amorphous InGaZnO4 cooled from the melt at 270 K/ps, O atom (bonded to 1 In, 1 Ga and 1 Zn; 2.57 Å from the defect) at an O vacancy holding one H (charge -1; as H on metal; the missing O was bonded to 2 In, 1 Ga and 1 Zn; nearest metals Ga at 1.8 Å, Zn at 1.9 Å, In at 2.3 Å, In at 3.5 Å and In at 3.6 Å) by HSE06 on r2SCAN geometries (remark: such values missed their lab check; a learned potential made the glass; metals trap two of the electrons, and in HSE06 such forms are almost never as stable as charge +1; includes a lasting rearrangement of the glass) => ¹⁷O QCC (C_Q) 5.23 MHz
amorphous SiO2 with 4.1 OH/nm², band of the C-H stretch of CH3 bonded to C (one mode per cell) at the reacting site before the step O-H* + O-Hf(NEtMe)3* → (O)2Hf(NEtMe)2* + HNEtMe (earlier: Hf(NEtMe)4 binds at O-H and loses NEtMe as HNEtMe), 1.5 nm² surface cell by r2SCAN+rVV10 (remark: such values missed their lab check in r2SCAN+rVV10; one small patch, and a learned potential made the glass) => harmonic normal-mode frequency 3078 cm^-1, ν_anh (Morse estimate) 2951 cm^-1, harmonic frequency with H replaced by D 2272 cm^-1
In-Ga-Zn oxide (amorphous, 2:2:1 metal atomic ratio), O atom (bonded to 3 In; 3.07 Å from the defect) at interstitial H (charge +1; as a hydroxyl; nearest metals Ga at 2.4 Å, In at 2.6 Å, In at 2.7 Å, In at 3.0 Å and Ga at 3.3 Å) by HSE06 on r2SCAN geometries (remark: such values missed their lab check; a learned potential made the glass; includes a lasting rearrangement of the glass) => ¹⁷O QCC (C_Q) -3.51 MHz
body-centered cubic molybdenum, substitutional Zr atom (ZrMo) by RPBE (remark: the same calculation in PBEsol missed its lab check) => triply degenerate eigenvalue of the elastic dipole tensor (> 0 for dilatation of the crystal) 7.7 eV
3C-silicon carbide (F-43m), H in an interstitial position (H_i), 3C polytype, charge state 0, S = 1/2, approximately Cs symmetry by PBEsol on HSE06 geometries (remark: this charge is never the stable one; the cell is far too small for this state) => total spin-up minus spin-down population of the C atoms 0.25 electrons, total spin-up minus spin-down population of the H atoms 0.01 electrons, total spin-up minus spin-down population of the Si atoms 0.73 electrons
free-electron attachment to vapor-phase CH2FCH=CH2 with dissociation into CH2FCCH2 and H⁻, parent molecule: 3-fluoropropene by CCSD(T)//ωB97X-D3(BJ) (remark: not checked against measurements) => E_th (thermochemical, 0 K) 3.93 eV
reaction MoCl5(g) + Si2Cl6(g) + 11/2 H2(g) → MoSi2(s) + 11 HCl(g) by CCSD(T) with measured sublimation enthalpies and rev-vdW-DF2's formation energy of the solid => ΔH_rxn(298 K) 1.61 eV
amorphous In-Zn oxide (In:Zn = 1:3), Zn atom (with a share of the trapped electrons; neighbours O at 1.96, 2.02 and 2.13 Å; nearest metal Zn at 2.54 Å; 1.44 Å from the defect) at an O vacancy (charge 0; the missing O was bonded to 1 In and 3 Zn; nearest metals Zn at 1.4 Å, Zn at 1.8 Å, In at 2.0 Å, Zn at 2.5 Å and Zn at 3.1 Å) by r2SCAN ΔSCF (remark: not checked against measurements; a learned potential made the glass; the structure isn't a minimum in HSE06) => Zn 2p BE shift vs. mean Zn BE of the defect-free film 0.02 eV
amorphous Al2O3 with 7.2 OH per nm², WCl5 adsorbed on a full inhibitor layer of acetic acid (bound by AcOH + OH* → C2H3O2* + H2O; 5.4 per nm²), less one molecule per cell,, 1.11 nm² cell by rev-vdW-DF2//r2SCAN+rVV10 (remark: not checked against measurements; one patch of a glass that a learned potential made; the reference layer relaxed to a lower form; the slab has a lower form) => energy of molecular adsorption, with negative values meaning bound -1.42 eV
rock salt GaN with Zn on 8.33% of the cation sites and O on 8.33% of the anion sites, stress-free, one quasi-random Ga44Zn4N44O4 cell by r²SCAN (remark: not checked against measurements) => unit-cell edge length a 4.229 Å
phosphosilicate glass with one P to eight Si (modelled as Si32P4O74), reaction P-O + H2 → P-H + H-O of one molecule with one P-O bond, at one 1.55 Å bond picked as typical, with the attacked P bonded to 4 O, and the leaving O to 1 P and 1 Si at an angle of 145° to the bond, in the product by r2SCAN+rVV10 (remark: the glass is a bond-switching model) => interatomic distance from the attacked P center to the leaving-group O 3.23 Å, d(P–H) between the attacked atom and the attacking atom from the molecule 1.38 Å, distance of the transferred hydrogen from the incoming molecule's attacking hydrogen 4.67 Å, distance between the leaving-group oxygen and the transferring hydrogen 0.97 Å
Sc-doped wurtzite AlN with Sc on 16.7% of cation sites, filling adjacent (0001) planes one after another, no applied stress or strain, Al40Sc8N48 cell, mono-domain by r²SCAN => piezo coefficient d33 6.8 pm/V, piezo coefficient d31 -2.7 pm/V, piezo coefficient d15 -3.6 pm/V, substrate-clamped piezoelectric response d33,f along c 4.71 pm/V
Ru(0001) (clean surface), reaction [C2H3O2]* + MoCl5 → Cl* + [C2H3O2]MoCl4* at a full inhibitor layer of acetic acid (bound by AcOH → C2H3O2* + ½ H2; 7.6 per nm²), surface cell area 1.57 nm² by r2SCAN+rVV10 (remark: not checked against measurements; the adsorbed precursor is ionized, so this holds only at about one per cell) => activation energy from the adsorbed state 2.33 eV
indium gallium oxide (amorphous, 3 In per 1 Ga), In atom (bonded to 5 O at 2.04 to 2.13 Å), undefected host, quenched structure no. 1 by r2SCAN with semicore states (remark: such values missed their lab check, which had only other elements; a learned potential made the glass) => nuclear quadrupole interaction constant C_Q(¹¹⁵In) 299 MHz
substitutional Hf on the Rh site 0.8 Å below the Si-terminated (011) surface of MnP-type RhSi, lattice constants ordered b < a < c by r2SCAN+rVV10 on rescaled rev-vdW-DF2 geometries (remark: the same calculation in rev-vdW-DF2 missed its lab check on pure metals; metastable, as a structure with a displaced host atom lies lower) => substitution energy E_sub (Hf on the Rh site, elemental solid reference states) 1.41 eV, segregation energy ΔE_seg referenced to a like site 3.3 Å beneath the surface (negative values favour this site) 0.19 eV
SiH3Cl adsorbed on bare Si(100), with buckled dimers (p(2×2)), coverage 0.85 per nm², reacted: split into SiH3 (on Si) and Cl (on Si), 1 Si-Cl bond opened by ωB97M-V//r2SCAN+rVV10 (remark: the same calculation in r2SCAN+rVV10 missed its lab check; other products may be lower) => adsorption energy of the reacted state relative to the gas-phase molecule (negative if exothermic) -2.40 eV
CoCl2 in its bulk form (R-3m), etch reaction CoCl2(s) + 2 PEt3(g) → CoCl2(PEt3)2(g) by ωB97M-V//r2SCAN+rVV10 (remark: only r2SCAN+rVV10 has a lab check's verdict; another spin state is close in energy) => net reaction energy per atom removed -0.46 eV
the aqueous equilibrium [RuO2(H2O)4]²⁺ ⇌ [RuO2(OH)(H2O)2]⁺ + H2O + H⁺ by PBE0-D3(BJ)/SMD//B3LYP-D4 with no outer waters and a literature proton hydration energy (remark: the same calculation in ωB97M-V/SMD missed its lab check; the method's mean absolute error on like measurements is 4.1 log units; a closed shell was kept, though an open one is lower) => acidity constant pK_a at 25 °C -11.4
Cl segregated at the Σ9 (221)[1-10] symmetric tilt grain boundary in fcc Ir, 0.89 nm² per solute atom by r²SCAN (remark: not checked against measurements) => segregation energy to the free surface, referenced to a substitutional solute in bulk Ir, most favourable site on either fracture surface (negative favours segregation) -6.83 eV
PdF2 (Pbca) by rev-vdW-DF2 (remark: not checked against measurements; counts from a falsely ferromagnetic state of an element; open d shells are described poorly without a U) => formation energy per atom -1.15 eV atom⁻¹; vs experimental value: PdF2 (phase not stated): formation enthalpy -112 kcal/mol (298 K)
two-atom system of uncharged O and Ne in free space, lowest-energy state found, with respect to the isolated atoms by scalar-relativistic ωB97M-V (remark: not checked against measurements) => V(r = 0.7 Å) 65.52 eV, V(r = 0.8 Å) 37.57 eV, V(r = 0.9 Å) 22.37 eV, V(r = 1 Å) 13.92 eV, V(r = 1.1 Å) 9.082 eV, V(r = 1.2 Å) 6.242 eV
the gas-phase dissociative ionization e⁻ + RuH(PF3)4 → Ru(PF3)4⁺ + H + 2 e⁻ by B2GP-PLYP-D3(BJ)//ωB97X-D3(BJ) (remark: not checked against measurements) => E_th (thermochemical, 0 K) 10.40 eV
dissociation of MoOFCl into MoFCl and O in the gas phase by r2SCAN-D4//ωB97X-D3(BJ) (remark: not checked against measurements) => bond dissociation energy at 0 K 6.84 eV
reaction PtSi(s) + Pt(CH3)3Cp(g) → Pt2Si(s) + 9/2 C(s) + 7/2 CH4(g) by optB88-vdW//rev-vdW-DF2 (remark: this method missed its lab check, putting depositions too far uphill) => reaction energy from total electronic energies -5.72 eV, Gibbs free energy of reaction at 200 °C and 1 bar partial pressure of each gas -7.01 eV, Gibbs free energy of reaction at 300 °C and 1 bar partial pressure of each gas -7.25 eV, Gibbs free energy of reaction at 400 °C and 1 bar partial pressure of each gas -7.49 eV